Simulation summary

GGA-PBEsol run on ruthenium osmium telluride (RuOsTe4) (P2/m), neutral vacancy on the Ru sublattice, 24-atom simulation cell, with respect to the elemental phases finished: ΔE_f = 1.95 eV
PET-OMat-S (machine-learned potential) run on In3GaP3As (P3m1), neutral P vacancy (next to 4 In), 32-atom cell, from the pure elements finished: ΔE_f = 2.04 eV
PET-OMat-S (machine-learned potential) run on ordered Ga0.25Al0.75N (P-4m2), neutral vacancy on the Al sublattice (site 1 of 2), 32-atom simulation cell, with respect to the elemental phases finished: ΔE_f = 8.79 eV
GGA-PBEsol run on Sr7Pd2Ag2 (Imm2), neutral Ag-on-Sr antisite (next to 3 Ag), 33-atom cell, from the pure elements finished: ΔE_f = 0.67 eV
SevenNet-0+D3(BJ) (machine-learned potential) run on Ti2ZrGeO8 (Cmm2), neutral vacancy on the Ti sublattice (site 1 of 2), 48-atom simulation cell, with respect to the elemental phases finished: ΔE_f = 14.28 eV
vdW-DF2 run on Nb-Au compound Nb5Au2 (I4/mmm), neutral O interstitial, 35-atom simulation cell, Nb-rich chemical potentials (remark: doubtful: it includes the strain energy of another functional's geometry) finished: ΔE_f = -2.94 eV
LDA run on scandium bismuth sulfide (ScBiS2) (P1), neutral vacancy on the S sublattice (site 4 of 4), 32-atom simulation cell, with respect to the elemental phases (remark: doubtful: it includes the strain energy of another functional's geometry) finished: ΔE_f = 2.83 eV
GGA-PBEsol run on Zr-Al-Sn compound Zr5Al2Sn (Fmmm), neutral vacancy on the Zr sublattice (14-fold site), 32-atom simulation cell, with respect to the elemental phases finished: ΔE_f = 2.72 eV